{"compound": "TiWCo4", "space_group": "F-43m", "method": "MACE-MPA-0 (machine-learned potential)", "K_0 [GPa]": 209}
{"compound": "WSnSe4", "space_group": "Pmn21", "method": "rev-vdW-DF2", "electronic density of states near the Fermi level (within about 0.4 eV) [states/eV per atom]": 0.411}
{"compound": "Mg2SnSiN4", "space_group": "I-4", "method": "mBJ", "harmonic average of the effective mass of holes over crystal directions [m_e]": 1.281}
{"compound": "TiPtS2Se2", "space_group": "P2/m", "system": "on the lattice of ZrPtS2Se2", "method": "HSE06", "theoretical direct band gap [eV]": 0.949}